Computed values

Task: estimate the r2SCAN+rVV10 result for the reaction Ru(C6H6)(chd) → C12H13Ru* + H* (by C-H scission; Ru(C6H6)(chd) = (benzene)(1,3-cyclohexadiene)ruthenium) at a full inhibitor layer of (dimethylamino)trimethylsilane (bound by SiMe3(NMe2) → SiC5H14N* + ½ H2; 1.9 per nm²), less one molecule per cell, on clean Ru(0001) (cell footprint 1.57 nm²).
Answer: reacting C–H bond distance at the saddle point 1.42 Å, reacting H–Ru bond distance at the saddle point 1.73 Å and reacting C–Ru bond distance at the saddle point 2.14 Å

Q: What does r2SCAN+rVV10 give for the reaction Hf(OtBu)4 → C16H35HfO4* + H* (by C-H scission; Hf(OtBu)4 = tetrakis(tert-butoxo)hafnium) at a full inhibitor layer of bis(dimethylamino)dimethylsilane (bound by SiMe2(NMe2)2 → SiC4H12N* + C2H6N*; 1.3 per nm²), less one molecule per cell, on bare W(110) (1.48 nm² cell)?
A: The reacting C–H bond distance at the saddle point is 1.44 Å, the reacting H–W bond distance at the saddle point is 1.83 Å and the reacting C–W bond distance at the saddle point is 2.35 Å.

Task: estimate the r2SCAN+rVV10 result for the reaction Hf(OtBu)4 → C16H35HfO4* + H* (by C-H scission; Hf(OtBu)4 = tetrakis(tert-butoxo)hafnium) at a full inhibitor layer of butanethiol (bound by BuSH → C4H9S* + ½ H2; 6.1 per nm²), less one molecule per cell, on clean Cu(111) (cell footprint 1.48 nm²) (remark: a surface atom is drawn up, over an unknown barrier; an unconfirmed saddle).
Answer: reacting C–H bond distance at the saddle point 1.69 Å, reacting H–Cu bond distance at the saddle point 1.51 Å and reacting C–Cu bond distance at the saddle point 2.15 Å